1. SiH₃Cl* dissociating to SiH₃* + Cl* on Ni/Si-terminated NiSi(111) at 0.6 iPr-dad/nm², 1.54 nm² cell, iPr-dad: 1,4-diisopropyl-1,4-diazabutadiene: optB88-vdW//rev-vdW-DF2 (remark: the same calculation in rev-vdW-DF2 missed its lab check on clean surfaces' barriers; the saddle is mainly another motion than the bond's breaking; further bonds break past the saddle) reverse activation barrier from the separately adsorbed products 1.61 eV, energy of the transition state relative to the gas-phase reactant -0.24 eV
2. the reaction CH3OH* → CH3O* + H* on Mo(110) precovered with 8.9 Cl per nm², 1.12 nm² cell: RPBE//rev-vdW-DF2 (remark: the layer rearranges into a higher form than its reference, and a lower one may exist) reverse activation barrier from the separately adsorbed products 1.20 eV
3. the reaction CoH(PF3)4* → Co(PF3)4* + H* on Co/Si-terminated CoSi(100) precovered with 5.1 P per nm², 1.56 nm² cell: r2SCAN+rVV10//rev-vdW-DF2 (remark: the same calculation in rev-vdW-DF2 missed its lab check on clean surfaces' barriers; the surface itself rearranges; the slab's lower magnetic state isn't used) reverse activation barrier from the separately adsorbed products 0.61 eV
4. SiHCl₃* dissociation into SiHCl₂* and Cl* on Si-terminated CoSi₂(111) with 5.4 preadsorbed Co atoms per nm², periodic surface cell of 1.12 square nanometres: r2SCAN+rVV10//rev-vdW-DF2 (remark: the same calculation in rev-vdW-DF2 missed its lab check on clean surfaces' barriers; may include the slab's own magnetism; the program warned about an electronic state; DFT didn't follow the whole path) reverse activation barrier from the separately adsorbed products 2.06 eV, energy of the transition state relative to the gas-phase reactant -0.63 eV
5. reaction N2H4* → 2 NH2* on Ru(0001) precovered with 2.9 tmm per nm², 1.02 nm² cell, tmm: trimethylenemethane: RPBE//rev-vdW-DF2 reverse activation barrier from the separately adsorbed products 1.99 eV, energy of the transition state less that on the clean surface, both relative to the gas 1.69 eV
6. reaction Si₃H₈* + Cl* -> SiH₃SiH₂SiH₂* + HCl* on silicon-terminated Mo₃Si(110) precovered with 8.9 Cl/nm², periodic surface cell of 1.35 square nanometres: rev-vdW-DF2 (remark: this method missed its lab check on clean surfaces' barriers; the surface itself rearranges; the layer rearranges into a higher form than its reference, and a lower one may exist; an adsorbed state may be short-lived; the barrier may be too high, as the path starts above the reactants' lowest state) reverse activation barrier from the separately adsorbed products 3.16 eV
7. RhH(CO)₄* → Rh(CO)₄* + H* on Rh(111) already carrying 6.0 × 10¹⁴ CO/cm², periodic surface cell of 1.01 square nanometres: r2SCAN+rVV10//rev-vdW-DF2 (remark: the same calculation in rev-vdW-DF2 missed its lab check on clean surfaces' barriers; a ligand is bound by another atom than usual; the layer rearranges into a higher form than its reference, and a lower one may exist; the slab's lower magnetic state isn't used) reverse activation barrier from the separately adsorbed products 1.01 eV
8. reaction SiH3Cl* → SiH3* + Cl* on Si-terminated PtSi(011) (axes b < a < c) precovered with 3.8 CH3 per nm², periodic surface cell of 1.58 square nanometres: RPBE//rev-vdW-DF2 reverse activation barrier from the separately adsorbed products 2.17 eV, energy of the transition state relative to the gas-phase reactant 1.07 eV, energy of the transition state less that on the clean surface, both relative to the gas 0.18 eV